Calculated properties

formula, space group, case, theory, remark, result
chalcopyrite BeSiN2, I-42d, "(110) surface, 7.2 Å film", HSE06 hybrid DFT, -, ionization energy 6.9 eV
(110)-oriented NiPtGeSi surface, #99, t_film = 4.7 Å, DFT-LDA, doubtful: it includes the strain energy of another functional's geometry, surface formation energy 1.2 J m-2
(11-20)-oriented ZnMgSSe surface, #156, t_film = 4.0 Å, DFT (PBEsol), -, ionization energy 6.3 eV
ZrHfGe2O8, #5, "neutral Ge vacancy (site 2 of 2), supercell of 24 atoms", DFT (PBEsol), doubtful: it relaxed to a cell whose proportions differ from the given one's by over 8%, cell spin magnetic moment 4 μB; maximum spin magnetic moment on a single atom 0.639 μB
WTaS4, -, freestanding sheet, DFT (PBEsol), -, DOS within ~0.4 eV of E_F 0.410 states/eV per atom
(100)-oriented Ga5NP3As surface, #44, t_film = 3.8 Å, r2SCAN meta-GGA, -, calculated E_g 0.9 eV
HfZr2S6, P-3m1, "(11-20) surface, 4.7 Å film", DFT-LDA, -, avg. NN distance r_NN 2.476 Å; slab thickness between the outermost nuclei 2.762 Å; separation of the closest pair of atoms 2.458 Å
mercurous sulfate (Hg2SO4), #13, "neutral O vacancy (site 1 of 2), supercell of 28 atoms", r²SCAN+D3(BJ), -, average outward movement of the atoms coordinating the defect site -0.316 Å; greatest distance moved by any host atom 1.204 Å